SrCaTa2O6 (P4/mmm) by SCAN -> DOS within ~0.2 eV of E_F 0.243 states/eV per atom